Computed values

- Cl⁺ fragment ion production via e⁻ + HfCl2(OH)2 → HfCl(OH)2 + Cl⁺ + 2e⁻ in the gas phase: CCSD(T)//ωB97X-D3(BJ) (remark: not checked against measurements) thermochemical threshold E_th(0 K) 18.20 eV